Calculated properties

LaMoO3 (space group Pnma), transition: Néel
functional: DFT-r2SCAN
magnetic energy difference E$_{disordered}$ − E$_{ordered}$: 85 meV per spin
ratio of spin-disordered to spin-ordered local moment magnitude: 103 %
pressure of the spin-disordered paramagnetic state relative to the magnetically ordered state: 0.8 GPa